DFT results

Ir(C2H4)2(acac) adsorbed on Ir(111) precovered with 7.4 O per nm², 1.61 nm² cell, acac: acetylacetonate
functional: rev-vdW-DF2
remark: this method missed its lab check on clean surfaces; it may split as it lands
adsorption energy difference from the bare surface (positive if weaker): 0.85 eV

MoCl5 on Si-terminated tetragonal MoSi2(112) with 5.6 preadsorbed I atoms per nm², 1.24 nm² of surface per periodic cell
functional: r²SCAN+rVV10//rev-vdW-DF2
remark: the same calculation in rev-vdW-DF2 missed its lab check on clean surfaces; the surface itself rearranges; the layer rearranges into a higher form than its reference, and a lower one may exist; an adsorbed state may be short-lived; the search may have missed a lower arrangement of the layer; it binds differently on the clean surface
adsorption energy difference from the bare surface (positive if weaker): 2.32 eV

CH2 adsorbed on the Mo(110) surface with 2.3 preadsorbed Cp ligands per nm², 1.75 nm² of surface per periodic cell
functional: rev-vdW-DF2
remark: this method missed its lab check on clean surfaces; the clean surface's cell may differ in width
adsorption energy difference from the bare surface (positive if weaker): -0.01 eV

CH2CHCH2(ads) on (Al,Ir)-terminated IrAl(110) with Al(CH3)(ads) already present at 5.9 nm⁻², 1.02 nm² of surface per periodic cell
functional: optB88-vdW//rev-vdW-DF2
remark: the same calculation in rev-vdW-DF2 missed its lab check on clean surfaces; it binds differently on the clean surface
adsorption energy difference from the bare surface (positive if weaker): 2.06 eV

H2 on rhodium(111) with a Me-amd precoverage of 2.5 per nm², 1.57 nm² cell, Me-amd: N,N'-dimethylacetamidinate
functional: RPBE//rev-vdW-DF2
remark: the same calculation in rev-vdW-DF2 missed its lab check on clean surfaces; it may split as it lands; the clean surface's cell may differ in width
adsorption energy difference from the bare surface (positive if weaker): 0.19 eV

H2 adsorbed on Si-terminated Mo3Si(110) with 14.8 × 10¹⁴ atoms/cm² of predeposited Si, 1.35 nm² of surface per periodic cell
functional: rev-vdW-DF2
remark: this method missed its lab check on clean surfaces; the layer has a lower arrangement that the search missed; it binds differently on the clean surface
adsorption energy difference from the bare surface (positive if weaker): 0.30 eV

CH3OH on Ru(0001) with 1.3 hfac nm⁻² preadsorbed, 1.59 nm² cell, hfac: hexafluoroacetylacetonate
functional: optB88-vdW//rev-vdW-DF2
remark: the same calculation in rev-vdW-DF2 missed its lab check on clean surfaces; the clean surface's cell may differ in width
adsorption energy difference from the bare surface (positive if weaker): -0.46 eV

WOCl4 adsorbed on Si-terminated tetragonal WSi2(112) precovered with 4.8 CH3 per nm², 1.24 nm² of surface per periodic cell
functional: optB88-vdW//rev-vdW-DF2
remark: the same calculation in rev-vdW-DF2 missed its lab check on clean surfaces; includes a transfer of charge that depends on the cell, and is probably overstated; an adsorbed state may be short-lived; it binds differently on the clean surface
adsorption energy difference from the bare surface (positive if weaker): 1.43 eV

SiH3 adsorbed on Si-terminated MnP-type RhSi(011) (axes b < a < c) precovered with 4.4 CH2CHCH2 per nm², 1.58 nm² of surface per periodic cell
functional: r²SCAN+rVV10//rev-vdW-DF2
remark: the same calculation in rev-vdW-DF2 missed its lab check on clean surfaces; an adsorbed state may be short-lived
adsorption energy difference from the bare surface (positive if weaker): 0.31 eV

Si3H8 coadsorbed with a pre-existing CH3CH(CH3)O adlayer (4.4 per nm²) on Si-terminated C54-TiSi2(111), 1.36 nm² of surface per periodic cell
functional: rev-vdW-DF2
remark: this method missed its lab check on clean surfaces; the surface itself rearranges; the layer rearranges into a lower form than its reference; an adsorbed state may be short-lived; it may split as it lands; the search may have missed a lower arrangement of the layer; it binds differently on the clean surface
adsorption energy difference from the bare surface (positive if weaker): 0.47 eV

SiH2I2(ads) on (Co,Si)-terminated CoSi(100) with CO(ads) already present at 3.4 nm⁻², 1.17 nm² of surface per periodic cell
functional: rev-vdW-DF2
remark: this method missed its lab check on clean surfaces; an adsorbed state may be short-lived; an adsorbate has partly split; it may split as it lands
adsorption energy difference from the bare surface (positive if weaker): 0.13 eV

atomic H adsorbed on Ni/Si-terminated NiSi(111) precovered with 1.3 iPr-amd per nm², 1.54 nm² cell, iPr-amd: N,N'-diisopropylacetamidinate
functional: rev-vdW-DF2
remark: this method missed its lab check on clean surfaces; the clean surface's cell may differ in width
adsorption energy difference from the bare surface (positive if weaker): 0.04 eV